Simulation summary

SevenNet-l3i5 (machine-learned potential) gives BSi2P (I-42d) a volume per atom of 15.7 Å^3/atom. PET-OMat-S (machine-learned potential) predicts that SrCaGeS4 (Fdd2) has a volume per atom of 26.8 Å^3/atom. r2SCAN meta-GGA predicts that Y4SiPSe2 (P2/m) has a volume per atom of 24.2 Å^3/atom. DFT (PBEsol) gives intermetallic HfFe2Al (Immm) a volume per atom of 13.2 Å^3/atom. r2SCAN+SOC predicts that ordered Zr0.75Ti0.25PtPd2 (I4/mmm) has a volume per atom of 15.8 Å^3/atom. r2SCAN+D3(BJ) predicts that InSb2Te4 (R-3m) has a volume per atom of 31.4 Å^3/atom. r2SCAN meta-GGA gives intermetallic Ta2MnOs (P4/mmm) a volume per atom of 15.1 Å^3/atom. HSE06 hybrid DFT gives ordered Ti2Pt2Al0.5In0.5Sb (I-4) a volume per atom of 19.0 Å^3/atom. r2SCAN meta-GGA predicts that Sr2CaTaO6 (strontium calcium tantalum oxide) (C2/m) has a volume per atom of 14.5 Å^3/atom. r2SCAN meta-GGA predicts that Hf2PdSi2 (hafnium palladium silicide) (C2/m) has a volume per atom of 16.6 Å^3/atom. DFT (PBEsol) predicts that CsLi2Sb (cesium lithium antimonide) (Pmmn) has a volume per atom of 30.7 Å^3/atom. rVV10 predicts that RuPdPtO6 (ruthenium palladium platinum oxide) (P312) has a volume per atom of 11.9 Å^3/atom.